Calculated properties

c-BN, N_i, charge +1, spin 1, about D2d symmetry, nucleus: B with 4 N at 1.56 to 1.59 Å, 3.85 Å from the atom with the most spin, mean of 4 alike by HSE (remark: in a test radical the isotropic part was over 25% off the all-electron value) => isotropic ¹¹B hyperfine coupling constant -0.30 MHz, ¹¹B anisotropic hyperfine constant b (A∥ = a + 2b) 0.33 MHz